When polar orthorhombic (Pca21) ZrO₂ with Ho on 6.25% of the cation sites and compensating vacancies on 1.56% of the O sites (fully relaxed, one Zr₃₀Ho₂O₆₃ SQS, uniform shift-across (SA) switching path through Pbcm, O passing through the cation planes) is calculated with r²SCAN (remark: not checked against measurements), the energy barrier for polarization reversal is 144.1 meV per formula unit, the energy of the switched state referenced to the as-built state, dopants staying on the same sites is 2.6 meV per formula unit and the spontaneous polarization P_s (half the switched charge along c) is 67.7 μC/cm2.
When polar orthorhombic (Pca21) ZrO2 with Sc on 6.25% of the cation sites and Cl on 3.12% of the anion sites (stress-free, one quasi-random Zr30Sc2O62Cl2 cell, uniform polarization reversal through the tetragonal structure) is calculated with PBEsol (remark: not checked against measurements), the energy barrier for polarization reversal is 59.6 meV per formula unit, the energy of the switched state referenced to the as-built state, dopants staying on the same sites is 18.2 meV per formula unit and the spontaneous polarization P_s (half the switched charge along c) is 52.1 μC/cm2.